{"compound": "CdSn2ZnO4", "space_group": "No. 44", "method": "HSE06+D3", "computed E_gap [eV]": 1.51}
{"compound": "KLuTe2", "space_group": "R-3m", "system": "on the lattice of KGdTe2", "method": "PBEsol+SOC", "computed E_gap [eV]": 1.03}
{"compound": "La2FeIr4Pb3", "space_group": "No. 115", "method": "r2SCAN", "computed E_gap [eV]": 0.00}
{"compound": "Fe2Pt3Pd7", "space_group": "No. 12", "system": "on the lattice of Fe2Pt3Ni7", "method": "SOGGA", "computed E_gap [eV]": 0.00}
{"compound": "Co8BC3", "space_group": "No. 12", "system": "spins ferromagnetic", "method": "HSE12", "computed E_gap [eV]": 0.00}
{"compound": "Y2ScGaO6", "space_group": "No. 148", "method": "PBEsol", "computed E_gap [eV]": 4.54}
{"compound": "WTiO4", "space_group": "No. 109", "method": "LDA", "computed E_gap [eV]": 0.00}
{"compound": "MgTiN2", "space_group": "R-3m", "method": "HSE06", "computed E_gap [eV]": 1.31}